Crystal & Space group & Method & Result \\
\hline
CsAs2Se3 & Pnma & r²SCAN+rVV10 & mean Cs Bader volume 38.3 Å3; mean As Bader volume 22.9 Å3; mean Se Bader volume 32.9 Å3 \\
LiU$_{3}$O$_{8}$ & Amm2, orthorhombic & r²SCAN+U & mean Li Bader volume 3.0 Å3; mean U Bader volume 15.4 Å3; mean O Bader volume 15.3 Å3 \\
C13H8I2O & Ccc2 & r²SCAN+rVV10 & mean C Bader volume 10.5 Å3; mean H Bader volume 5.9 Å3; mean O Bader volume 17.4 Å3; mean I Bader volume 47.8 Å3 \\
C$_{2}$H$_{8}$CdN$_{4}$O$_{8}$Re$_{2}$S$_{2}$ & P2$_{1}$/c, monoclinic & r²SCAN+rVV10 & mean S Bader volume 29.2 Å3 \\
Ca$_{2}$AlGe & Amm2, orthorhombic & r2SCAN & mean Ca Bader volume 16.0 Å3; mean Al Bader volume 31.3 Å3; mean Ge Bader volume 42.1 Å3 \\
half-Heusler YNiBi & - & r2SCAN & mean Y Bader volume 16.1 Å3; mean Ni Bader volume 18.2 Å3; mean Bi Bader volume 32.8 Å3 \\
Ta$_{3}$W & P2/m, monoclinic & r2SCAN & mean Ta Bader volume 16.7 Å3; mean W Bader volume 19.6 Å3 \\
Sr$_{3}$InCrO$_{6}$ & R$\bar{3}$c, rhombohedral & r²SCAN+U & mean Sr Bader volume 16.1 Å3; mean In Bader volume 13.2 Å3; mean Cr Bader volume 7.6 Å3; mean O Bader volume 13.8 Å3 \\
Tb$_{2}$Ti$_{2}$O$_{5}$S$_{2}$ & I4/mmm, tetragonal & r2SCAN & mean Tb Bader volume 13.9 Å3; mean Ti Bader volume 7.3 Å3; mean O Bader volume 14.4 Å3; mean S Bader volume 23.3 Å3 \\
LaIr6Ge6 & P6/mmm & r2SCAN & mean La Bader volume 18.9 Å3; mean Ir Bader volume 18.3 Å3; mean Ge Bader volume 14.1 Å3 \\
Mg2Ir3Zn3 & Amm2 & r2SCAN & mean Mg Bader volume 5.6 Å3; mean Ir Bader volume 24.0 Å3; mean Zn Bader volume 11.9 Å3 \\
K$_{2}$LaAcO$_{4}$ & P2/m, monoclinic & r2SCAN & mean K Bader volume 20.4 Å3; mean La Bader volume 19.7 Å3; mean Ac Bader volume 22.6 Å3; mean O Bader volume 18.0 Å3 \\
Ta$_{4}$Ru$_{5}$Al & P4/mmm, tetragonal & r2SCAN & mean Ta Bader volume 13.2 Å3; mean Ru Bader volume 18.8 Å3; mean Al Bader volume 5.8 Å3 \\
ZrTiCo$_{11}$ & Imm2, orthorhombic & r2SCAN & mean Zr Bader volume 13.7 Å3; mean Ti Bader volume 9.5 Å3; mean Co Bader volume 12.2 Å3 \\
Na$_{2}$Ca$_{2}$NpO$_{6}$ & C2/m, monoclinic & r²SCAN+U & mean Na Bader volume 8.9 Å3; mean Ca Bader volume 12.0 Å3; mean Np Bader volume 14.2 Å3; mean O Bader volume 17.8 Å3 \\
kambaldaite (NaNi$_{4}$(CO$_{3}$)$_{3}$(OH)$_{3}$·3H$_{2}$O) & - & r²SCAN+U+rVV10 & mean Na Bader volume 7.7 Å3; mean Ni Bader volume 8.9 Å3; mean H Bader volume 1.9 Å3; mean C Bader volume 3.4 Å3; mean O Bader volume 13.7 Å3 \\
FeAsSe & P2$_{1}$, monoclinic & r2SCAN & mean Fe Bader volume 10.5 Å3; mean As Bader volume 17.7 Å3; mean Se Bader volume 19.1 Å3 \\
Cs3AuS & Pnma & r²SCAN+rVV10 & mean Cs Bader volume 40.0 Å3; mean Au Bader volume 47.3 Å3; mean S Bader volume 42.9 Å3 \\
LiTlZnCl$_{4}$ & P2$_{1}$/m, monoclinic & r²SCAN+rVV10 & mean Li Bader volume 3.8 Å3; mean Tl Bader volume 30.8 Å3; mean Zn Bader volume 12.0 Å3; mean Cl Bader volume 30.7 Å3 \\
bismuth pentafluoride (BiF$_{5}$) & C2/c, monoclinic & r²SCAN+rVV10 & mean Bi Bader volume 12.0 Å3; mean F Bader volume 15.4 Å3 \\
Ni$_{7}$Rh & Fm$\bar{3}$m, cubic & r2SCAN & mean Ni Bader volume 10.6 Å3; mean Rh Bader volume 14.1 Å3 \\
La3Co2In7 & Cmmm & r2SCAN & mean La Bader volume 24.6 Å3; mean Co Bader volume 18.5 Å3; mean In Bader volume 27.5 Å3 \\
SrCeScO4 & Cmc21 & r²SCAN+U & mean Sr Bader volume 16.6 Å3; mean Ce Bader volume 18.8 Å3; mean Sc Bader volume 8.0 Å3; mean O Bader volume 14.7 Å3 \\
Hf$_{3}$TaN & Pmn2$_{1}$, orthorhombic & r2SCAN & mean Hf Bader volume 16.8 Å3; mean Ta Bader volume 26.5 Å3; mean N Bader volume 11.0 Å3 \\
FeNiZn$_{2}$ & P4/mmm, tetragonal & r2SCAN & mean Fe Bader volume 12.6 Å3; mean Ni Bader volume 11.9 Å3; mean Zn Bader volume 12.0 Å3 \\
CsMnSb & P4/nmm, tetragonal & r²SCAN+rVV10 & mean Cs Bader volume 39.3 Å3; mean Mn Bader volume 17.1 Å3; mean Sb Bader volume 43.1 Å3 \\
C$_{28}$H$_{46}$Ni & P$\bar{1}$, triclinic & r²SCAN+rVV10 & mean Ni Bader volume 11.7 Å3; mean C Bader volume 9.1 Å3; mean H Bader volume 7.0 Å3 \\
RbZn$_{2}$InCl$_{6}$ & C2/c, monoclinic & r²SCAN+rVV10 & mean Rb Bader volume 27.1 Å3; mean Zn Bader volume 12.4 Å3; mean In Bader volume 31.6 Å3; mean Cl Bader volume 32.0 Å3 \\
α-gallium germanium telluride & - & r²SCAN+rVV10 & mean Ga Bader volume 18.6 Å3; mean Ge Bader volume 24.0 Å3; mean Te Bader volume 40.4 Å3 \\
Mg$_{5}$Al$_{2}$Sb$_{6}$ & Pbam, orthorhombic & r²SCAN+rVV10 & mean Mg Bader volume 7.4 Å3; mean Al Bader volume 10.1 Å3; mean Sb Bader volume 46.0 Å3 \\
CaLa$_{12}$Ni$_{6}$ & Im$\bar{3}$, cubic & r2SCAN & mean Ca Bader volume 23.6 Å3; mean La Bader volume 32.6 Å3; mean Ni Bader volume 23.5 Å3 \\
Zr$_{2}$Cr$_{3}$Ru & Cmcm, orthorhombic & r2SCAN & mean Zr Bader volume 15.1 Å3; mean Cr Bader volume 15.0 Å3; mean Ru Bader volume 22.6 Å3 \\